First-principles data

| formula | space group | system | observed | functional | remark | result |
|---|---|---|---|---|---|---|
| Sr3HfFe2O9 | P-3m1 | - | - | r2SCAN meta-GGA | - | computed E_gap (HOMO-LUMO) 0.000 eV |
| Rb3IrO4 | I4/mmm | - | - | HSEsol | - | computed E_gap (HOMO-LUMO) 1.484 eV; maximum local spin moment 0.792 μB |
| SrCuCrS3 | P21/m | neutral native Cu interstitial (Cu_i), 24-site supercell | - | HSE06 hybrid DFT | - | computed E_gap (HOMO-LUMO) 0.492 eV; net spin magnetization integrated over the cell 13 μB; maximum local spin moment 3.542 μB |
| Ag2HgSnSTe3 | Cm | Sn-site Pb (Pb_Sn), sublattice concentration 1/4 | - | HSE03 | - | computed E_gap (HOMO-LUMO) 0.118 eV |
| HgCdSTe | R3m | As substituting for S, 1 in 7 | - | HSE06 hybrid DFT | - | computed E_gap (HOMO-LUMO) 0.000 eV |
| Rb2K2RhO4 | C2/m | Rh-site Pt (Pt_Rh), sublattice concentration 1/4 | - | HSE06 hybrid DFT | - | computed E_gap (HOMO-LUMO) 1.208 eV; net spin magnetization integrated over the cell 11 μB; maximum local spin moment 1.540 μB |
| Y3Sc4InN8 | R3m | neutral N vacancy defect (Vac_N) (site 3 of 8), 48-site supercell | - | HSE06 hybrid DFT | - | computed E_gap (HOMO-LUMO) 0.000 eV |
| Ta2S | - | Ta-site vanadium (13-fold site) in a sheet, doped with 12.5% vanadium | - | r2SCAN meta-GGA | doubtful: the moment doesn't fit the electron count, so bands are partly filled on this k-mesh | computed E_gap (HOMO-LUMO) 0.000 eV |
| WO2F2 (tungsten difluoride dioxide) | - | W-site Nb (Nb_W) in a sheet, doped with 25% niobium | - | HISS | - | computed E_gap (HOMO-LUMO) 2.577 eV; net spin magnetization integrated over the cell 1 μB; maximum local spin moment 0.506 μB |
| BeZn4S3Te2 | R3m | Ag substituting for Zn (site 3 of 4), 6.25% Ag | - | r2SCANh | - | computed E_gap (HOMO-LUMO) 0.000 eV |
| HgS (mercury sulfide) | P42/mnm | neutral S antisite on the Hg site (S_Hg), 32-site supercell | - | HSE06 hybrid DFT | - | computed E_gap (HOMO-LUMO) 0.366 eV |
| KMoPO5Cl | P4/nmm | - | - | HSE06 hybrid DFT | - | computed E_gap (HOMO-LUMO) 2.549 eV |
| HfV2MoO10 | Pmn21 | Hf-site In (In_Hf), sublattice concentration 1/4 | - | DD-r2SCANH | - | computed E_gap (HOMO-LUMO) 2.826 eV; net spin magnetization integrated over the cell 1 μB; maximum local spin moment 0.545 μB |
| HfTi2SnS8 | P2/m | neutral native Hf interstitial (Hf_i), 24-site supercell | - | HSE06+D3(BJ) | - | computed E_gap (HOMO-LUMO) 0.000 eV |
| In4NP2As | Pm | neutral In vacancy defect (Vac_In) (site 1 of 4), 32-site supercell | - | HSE06 hybrid DFT | - | computed E_gap (HOMO-LUMO) 0.000 eV |
| In8P4As3Sb | P3m1 | S substituting for As (site 3 of 3), 1 in 9 | - | HSE06 hybrid DFT | - | computed E_gap (HOMO-LUMO) 0.000 eV |
| scheelite-type strontium molybdate | - | Mo-site Er (Er_Mo), sublattice concentration 1/4 | - | HSE06 hybrid DFT | - | computed E_gap (HOMO-LUMO) 1.503 eV; net spin magnetization integrated over the cell 6 μB; maximum local spin moment 3.085 μB |
| Ruddlesden–Popper Sr3Ti2O7 | I4/mmm | Ag substituting for Ti, 10% Ag | - | HSE06 hybrid DFT | - | computed E_gap (HOMO-LUMO) 1.785 eV; maximum local spin moment 0.402 μB |
| β-beryllium oxide | - | Be-site Fe (Fe_Be), sublattice concentration 1/16 | - | HSE06 hybrid DFT | - | computed E_gap (HOMO-LUMO) 4.213 eV; net spin magnetization integrated over the cell 4 μB; maximum local spin moment 3.584 μB |
| ordered Hf0.5Ti0.5Se2 | Imma | - | - | mBEEF | - | computed E_gap (HOMO-LUMO) 0.000 eV |
| InAsS | P21/m | Te substituting for As, 1 in 8 | - | r2SCAN-L | - | computed E_gap (HOMO-LUMO) 0.000 eV |
| rutile tin dioxide | P42/mnm | Sn-site Au (Au_Sn), doped with 25% gold | - | HSE06 hybrid DFT | - | computed E_gap (HOMO-LUMO) 0.000 eV |
| Ga5AlAs3Sb3 | Pm | Fe substituting for Ga (site 3 of 5), 1 in 10 | - | HSE06 hybrid DFT | - | computed E_gap (HOMO-LUMO) 0.000 eV |
| C40 chromium disilicide | - | Si-site S (S_Si), sublattice concentration 1/18 | - | r2SCAN meta-GGA | doubtful: a missing or small moment may come from starting with too little spin, or none | computed E_gap (HOMO-LUMO) 0.000 eV |
| VPt3S2Se6 | - | Rh substituting for Pt (site 3 of 3) in a sheet, 11.1% Rh | - | DFT (PBEsol) | - | computed E_gap (HOMO-LUMO) 0.046 eV |
| Cd2Hg2SeTe3 | Pm | Mn substituting for Cd (next to 1 Se and 3 Te), 1 in 8 | - | r2SCAN meta-GGA | doubtful: the moment doesn't fit the electron count, so bands are partly filled on this k-mesh | computed E_gap (HOMO-LUMO) 0.000 eV |
| Sn2Ge3SeTe4 | Cm | neutral Te antisite on the Ge site (Te_Ge) (site 2 of 3), 30-site supercell | - | DFT-LDA | - | computed E_gap (HOMO-LUMO) 0.000 eV |
| SrAuAs | P63/mmc | As-site S (S_As), sublattice concentration 1/8 | - | MS-PBEl | - | computed E_gap (HOMO-LUMO) 0.000 eV |
| KIO2F2 | Pca2_1, no. 29 | Ir dopant on an I site, 1 of 4 replaced | - | HSE06 hybrid DFT | - | computed E_gap (HOMO-LUMO) 1.697 eV; net spin magnetization integrated over the cell 2 μB; maximum local spin moment 0.783 μB |
| PbSn3Te4 | Cmmm | In substituting for Sn (site 1 of 2), 1 in 12 | - | r2SCAN meta-GGA | - | computed E_gap (HOMO-LUMO) 0.000 eV |
| hexagonal mercuric oxide | - | Hg-site Ir (Ir_Hg), sublattice concentration 1/12 | - | DD-r2SCANH | - | computed E_gap (HOMO-LUMO) 0.779 eV; net spin magnetization integrated over the cell 1 μB; maximum local spin moment 0.593 μB |
| chalcopyrite copper aluminum ditelluride | - | Cu-site Ru (Ru_Cu), sublattice concentration 1/8 | undoped CuAlTe2 (I-42d): band gap 2.06 eV (approximate) | DFT (PBEsol) | - | computed E_gap (HOMO-LUMO) 0.078 eV; computed max. energy gap near EF 0.294 eV |